## monoclinic HfO$_2$ (space group P2$_1$/c, monoclinic), Lu–Lu defect pair ($\mathrm{Lu_{Hf}}$–$\mathrm{Lu_{Hf}}$), overall spin moment 1 μB when the defect charge is -1, 0 μB when it is -2, metastable arrangement when it is -1
DD-r2SCAN results
remark: one charge is never the lowest (negative U); the pair isn't bound at some charges; such values missed their lab check
effective phonon energy (charge -1, along the -1/-2 configuration coordinate): 25 meV
relaxation energy (charge -2, from the geometry of charge -1): 1.38 eV
Huang Rhys factor (charge -2, from the geometry of charge -1): 43
effective phonon energy (charge -2, along the -1/-2 configuration coordinate): 28 meV
emission width at 0 K (electron capture at charge -1): 0.54 eV

## α-Al$_2$O$_3$, Be on the Al site ($\mathrm{Be_{Al}}$), total magnetization (μB): 2 for q = +1, 1 for q = 0
HSE06 results
remark: such values missed their lab check
effective phonon energy (charge +1, along the +1/0 configuration coordinate): 58 meV
relaxation energy (charge 0, from the geometry of charge +1): 1.27 eV
Huang Rhys factor (charge 0, from the geometry of charge +1): 17
effective phonon energy (charge 0, along the +1/0 configuration coordinate): 63 meV
emission width at 0 K (electron capture at charge +1): 0.63 eV

## ordered Hf$_{0.5}$Zr$_{0.5}$O$_2$ (space group Pc, monoclinic), H–F defect pair ($\mathrm{H_{i}}$–$\mathrm{F_{O}}$), O position, neighbour shell 1 Hf + 2 Zr averaging 2.11 Å, spin moment 1 μB at q = +1, 0 μB at q = 0, metastable at q = +1
r2SCAN results
remark: one charge is never the lowest (negative U); such values missed their lab check
effective phonon energy (charge +1, along the +1/0 configuration coordinate): 30 meV
relaxation energy (charge 0, from the geometry of charge +1): 1.83 eV
Huang Rhys factor (charge 0, from the geometry of charge +1): 43
effective phonon energy (charge 0, along the +1/0 configuration coordinate): 39 meV
emission width at 0 K (electron capture at charge +1): 0.60 eV

## rutile TiO$_2$ (space group P4$_2$/mnm, tetragonal), Pt on the Ti site ($\mathrm{Pt_{Ti}}$), total magnetization (μB): 1 for q = +1, 0 for q = 0
r2SCAN results
remark: depends on the cell's size; such values missed their lab check
effective phonon energy (charge +1, along the +1/0 configuration coordinate): 28 meV
relaxation energy (charge 0, from the geometry of charge +1): 0.59 eV
Huang Rhys factor (charge 0, from the geometry of charge +1): 13
effective phonon energy (charge 0, along the +1/0 configuration coordinate): 31 meV
emission width at 0 K (electron capture at charge +1): 0.44 eV

## c-In$_2$O$_3$, Os on the In site ($\mathrm{Os_{In}}$), In sublattice position coordinated by 6 O atoms, mean separation 2.18 Å, total spin magnetization 2 μB (charge state +3), 3 μB (charge state +2), metastable state of the +3 defect
r2SCAN results
remark: one charge would lose its carrier to a band; such values missed their lab check
effective phonon energy (charge +3, along the +3/+2 configuration coordinate): 37 meV
relaxation energy (charge +2, from the geometry of charge +3): 0.70 eV
Huang Rhys factor (charge +2, from the geometry of charge +3): 15
effective phonon energy (charge +2, along the +3/+2 configuration coordinate): 40 meV
emission width at 0 K (electron capture at charge +3): 0.45 eV

## diamond cubic Si, Sn–Ga defect pair ($\mathrm{Sn_{Si}}$–$\mathrm{Ga_{Si}}$), total magnetization (μB): 1 for q = 0, 0 for q = -1
HSE06 results
remark: the pair isn't bound at some charges; such values missed their lab check
effective phonon energy (charge 0, along the 0/-1 configuration coordinate): 22 meV
relaxation energy (charge -1, from the geometry of charge 0): 0.15 eV
Huang Rhys factor (charge -1, from the geometry of charge 0): 5.5
effective phonon energy (charge -1, along the 0/-1 configuration coordinate): 27 meV
emission width at 0 K (electron capture at charge 0): 0.15 eV

## wurtzite GaN (space group P63mc), interstitial F next to interstitial H, net spin 0 μB at charge +2 and 1 μB at charge +1
HSE06 results
remark: the same atoms are lower as another defect; it has rearranged away from the named sites; one vibration describes it poorly; such values missed their lab check
effective phonon energy (charge +2, along the +2/+1 configuration coordinate): 48 meV
effective phonon energy (charge +1, along the +2/+1 configuration coordinate): 32 meV

## tetragonal SrTiO3 (space group I4/mcm), vacancy of Ti, net spin 1 μB at charge -3 and 0 μB at charge -4
r2SCAN results
remark: one charge is never the lowest (negative U); one charge would lose its carrier to a band; depends on the cell's size; may include a distortion of the host itself; such values missed their lab check
effective phonon energy (charge -3, along the -3/-4 configuration coordinate): 29 meV
relaxation energy (charge -4, from the geometry of charge -3): 1.47 eV
Huang Rhys factor (charge -4, from the geometry of charge -3): 38
effective phonon energy (charge -4, along the -3/-4 configuration coordinate): 33 meV
emission width at 0 K (electron capture at charge -3): 0.63 eV

## A-La$_2$O$_3$, Fe on the La site ($\mathrm{Fe_{La}}$), total magnetization (μB): 6 for q = +1, 5 for q = 0
HSE06 results
remark: such values missed their lab check
effective phonon energy (charge +1, along the +1/0 configuration coordinate): 22 meV
relaxation energy (charge 0, from the geometry of charge +1): 1.15 eV
Huang Rhys factor (charge 0, from the geometry of charge +1): 39
effective phonon energy (charge 0, along the +1/0 configuration coordinate): 25 meV
emission width at 0 K (electron capture at charge +1): 0.47 eV

## zincite (ZnO), H–Si defect pair ($\mathrm{H_{i}}$–$\mathrm{Si_{Zn}}$), total magnetization (μB): 1 for q = +2, 0 for q = +1
r2SCAN results
remark: one charge is never the lowest (negative U); the pair isn't bound at some charges; such values missed their lab check
effective phonon energy (charge +2, along the +2/+1 configuration coordinate): 35 meV
relaxation energy (charge +1, from the geometry of charge +2): 0.86 eV
Huang Rhys factor (charge +1, from the geometry of charge +2): 16
effective phonon energy (charge +1, along the +2/+1 configuration coordinate): 50 meV

## beta-Si$_3$N$_4$, H–Mg defect pair ($\mathrm{H_{i}}$–$\mathrm{Mg_{Si}}$), overall spin moment 1 μB when the defect charge is 0, 0 μB when it is -1, metastable arrangement when it is 0
HISS results
remark: such values missed their lab check
effective phonon energy (charge 0, along the 0/-1 configuration coordinate): 67 meV
relaxation energy (charge -1, from the geometry of charge 0): 1.02 eV
Huang Rhys factor (charge -1, from the geometry of charge 0): 12
effective phonon energy (charge -1, along the 0/-1 configuration coordinate): 75 meV
emission width at 0 K (electron capture at charge 0): 0.69 eV

## cubic Sc$_2$O$_3$, Al on the Sc site ($\mathrm{Al_{Sc}}$), Sc sublattice position coordinated by 6 O atoms, mean separation 2.12 Å, total spin magnetization 1 μB (charge state +1), 0 μB (charge state 0), metastable state of the 0 defect
DD-r2SCAN results
remark: such values missed their lab check
effective phonon energy (charge +1, along the +1/0 configuration coordinate): 41 meV
relaxation energy (charge 0, from the geometry of charge +1): 1.48 eV
Huang Rhys factor (charge 0, from the geometry of charge +1): 34
effective phonon energy (charge 0, along the +1/0 configuration coordinate): 40 meV
emission width at 0 K (electron capture at charge +1): 0.58 eV